First-principles data

Within HSE06, orthorhombic Al1 B3 N4 [Amm2, orthorhombic] is found to have a V/N of 7 Å^3/atom.
TiSiO4 [Cmmm] was studied in rigid-ion Morse (force field), where its incompressibility equals 268 GPa.
When Bi2S3 (Pnma) is measured, the smallest direct gap is 1.7 eV (electrodeposited film). bismuthinite (Bi2S3) [Pnma] was studied in CAM-B3LYP, where its computed minimum vertical band gap equals 4.563 eV.
Within PBEsol, hexagonal Al3 Hf3 Pd2 [P-62m, hexagonal] is found to have an electronic DOS in a window of about ±0.2 eV centered on the Fermi energy of 0.551 states/eV per atom.
Within r2SCAN+D3(BJ)-ATM, tetragonal Al5 Cu1 Ti4 [P4/mmm, tetragonal] (strained +1.5% in shear between [001] and [110]) is found to have an electronic DOS in a window of about ±0.2 eV centered on the Fermi energy of 0.649 states/eV per atom, a strain energy of 1.376 meV atom⁻¹ and a τ_shear of 1.927 GPa.
orthorhombic Cd5 Cu1 [Cmmm, orthorhombic] (at 8 GPa) was studied in PBEsol, where its V/N equals 17 Å^3/atom.
Within B1WC, orthorhombic Br4 Mn1 Rb2 [Fmmm, orthorhombic] is found to have a net magnetic moment μ of 0.0 μB/atom.
tetragonal Mg1 Pb4 S5 [I4, tetragonal] was studied in LAK, where its computed minimum vertical band gap equals 2.030 eV.
Within PBEsol, Sn4AsP3 [Pm-3m] is found to have an E_f of -0.1 eV/atom.
Within PBEsol+DMFT, hexagonal Co3 In1 Sc2 [P6_3/mmc, hexagonal] is found to have a computed energy gap of 0.0 eV.
C14 Laves phase TiCr2 (biaxially strained by -2.25% in the (10-10) plane, cell otherwise fixed) was studied in CHGNet 0.3.0 (machine-learned potential), where its strain energy equals 18.94 meV atom⁻¹ and its half-trace of the in-plane stress tensor (compression negative) equals -10.84 GPa.
rhombohedral ordered In0.5Ga0.5Bi [R3m, rhombohedral] was studied in PBEsol, where its V/N equals 35 Å^3/atom.
tetragonal Mn1 Sb1 Sr1 [P4/nmm, tetragonal] (at 4.5 GPa) was studied in r2SCAN, where its V/N equals 25 Å^3/atom.
UAl2 [Fd-3m] was studied in PBEsol, where its electronic DOS in a window of about ±0.2 eV centered on the Fermi energy equals 1.769 states/eV per atom, its degree of spin polarisation around E_F equals 32.95 % and its maximum site-projected spin moment equals 1.900 μB.
Within PET-OMAD-S (machine-learned potential), rhombohedral Pb1 Te5 Zn4 [R-3m, rhombohedral] (remark: without LO-TO splitting) is found to have an ω_max(Γ) of 143 cm^-1.
tetragonal Al2 Co1 Cu1 [P4/mmm, tetragonal] (fixed RuCuAl2 cell) was studied in optB86b-vdW+SOC, where its electronic DOS in a window of about ±0.2 eV centered on the Fermi energy equals 0.382 states/eV per atom, its maximum site-projected spin moment equals 0.634 μB and its magnitude of the largest atomic orbital magnetic moment equals 0.029 μB.
Within r2SCAN, orthorhombic C4 Ge2 Pb3 Sn3 [Pmm2, orthorhombic] (-3% uniaxial deformation along [100]) is found to have a V/N of 21 Å^3/atom.
orthorhombic Cu2 Ta1 [Immm, orthorhombic] (fixed VCu2 cell) was studied in r2SCAN, where its electronic DOS in a window of about ±0.2 eV centered on the Fermi energy equals 0.306 states/eV per atom and its ⟨v_F⟩ equals 5.789 10⁵ m/s.
Mg2Zn5S7 [R3m] was studied in HISS, where its V/N equals 20 Å^3/atom.
tetragonal ordered CsSrP0.5As0.5 [P4mm, tetragonal] was studied in HSE06, where its computed minimum vertical band gap equals 1.919 eV.
orthorhombic Al2 Co1 Pt2 [Imm2, orthorhombic] was studied in r2SCAN, where its V/N equals 14 Å^3/atom.
monoclinic C1 Co1 Ge1 Sc2 [C2/m, monoclinic] was studied in PBEsol, where its electronic DOS in a window of about ±0.2 eV centered on the Fermi energy equals 0.587 states/eV per atom.
triclinic S1 Se2 [P1, triclinic] (-2.4% (001) biaxial strain) was studied in rev-vdW-DF2, where its V/N equals 28 Å^3/atom.
Within PBEsol, orthorhombic Ni2 Si1 Y2 [Immm, orthorhombic] is found to have a V/N of 17 Å^3/atom.